Computed values

We ran PBEsol on TaNbMo2Ir4Si4 (space group Pm) and found that its shortest Nb nearest-neighbour distance is 2.634 Å and its maximum first-shell bond length around niobium is 3.365 Å.
We ran PBEsol on N6Nb3Ta2Zr (space group Cm, no. 8) and found that its shortest Nb nearest-neighbour distance is 2.169 Å and its maximum first-shell bond length around niobium is 2.227 Å.